{"formula": "AlMn2B2 MAB phase", "case": "+1.2% biaxial strain in the (100) plane", "xc": "LDA", "total magnetic moment per atom [Bohr magnetons per atom]": 0.17}
{"formula": "RuFe7", "sg": "Fm-3m, no. 225", "xc": "HSE12s", "total magnetic moment per atom [Bohr magnetons per atom]": 3.08}
{"formula": "Sr3PbCu2O6", "sg": "P1", "case": "C2 order", "xc": "PBEsol", "remark": "doubtful", "total magnetic moment per atom [Bohr magnetons per atom]": 0.00}
{"formula": "VCr2CdO6", "sg": "R3, no. 146", "xc": "PBEsol", "total magnetic moment per atom [Bohr magnetons per atom]": 0.70}